Computed values

NaBiTe2 (11-20) [R3m] (10.5 Å film) was studied in r²SCAN (remark: doubtful: it includes the strain energy of another functional's geometry), where its surface energy per unit area equals 0.06 J m⁻². WMoN [P2/m] was studied in GGA-PBE, where its mean atomic volume equals 12.2 Å³ per atom. Within PET-OMat-S (machine-learned potential), ordered Mg0.75Zn0.25O [P-43m] is found to have a mean atomic volume of 12.3 Å³ per atom. Within MACE-MPA-0 (machine-learned potential), FeTeS [P21/c] (remark: without LO-TO splitting) is found to have a highest optical phonon frequency at Γ of 346 cm-1.